## RbBi2BrF6 (P-3m1)
r2SCAN+rVV10, harmonic results
softest optical mode frequency at the Γ point (r2SCAN, negative for an unstable mode): -32 cm-1
highest Γ-point phonon frequency without LO-TO splitting (r2SCAN): 494 cm-1
lowest phonon frequency at cell-doubling wave vectors from r2SCAN (negative values denote imaginary modes): -31 cm-1
most negative vibrational frequency with the r2SCAN meta-GGA (0 if all frequencies are real): -32 cm-1
highest phonon frequency calculated with r2SCAN: 497 cm-1